DFT results

| Formula | Case | Theory | Remark | Summed infrared intensity of their stretches (after the step, field normal to the surface) [km/mol] |
|---|---|---|---|---|
| amorphous SiO2 surface model (OH coverage = 4.1 nm⁻²) | those unreacted O-H bonds that were held in place (1 per cell) around the step O-H* + O-HfBr3* → (O)2HfBr2* + HBr (earlier: HfBr4 binds at O-H and loses Br as HBr), A_cell = 1.5 nm² | finite-field PBEsol | not checked against measurements; one small patch, and a learned potential made the glass; the product may have lower forms; each bond is taken as a local mode | 1 |